When orthorhombic Rb6PtTe2 in Immm is calculated with r2SCAN+rVV10, the total magnetic moment per atom is 0.0 μB per atom. When cubic Fe4AlSi3 in Im-3m is calculated with r²SCAN, the total magnetic moment per atom is 0.0 μB per atom. We ran r²SCAN on hexagonal Ti3TaNi12 in P-6m2 and found that its total magnetic moment per atom is 0.0 μB per atom. When monoclinic BiSbO3 in P21 is calculated with r²SCAN, the total magnetic moment per atom is 0.0 μB per atom. When tetragonal WBeSi10C12 in P-42m is calculated with r²SCAN, the total magnetic moment per atom is 0.0 μB per atom. We ran r²SCAN on monoclinic SeS3 in P21 and found that its total magnetic moment per atom is 0.0 μB per atom. We ran r²SCAN on pyrite-type IrTe2 and found that its total magnetic moment per atom is 0.0 μB per atom. When monoclinic La3GaHf5Se3S10 in C2/m is calculated with PBEsol, the total magnetic moment per atom is 0.0 μB per atom.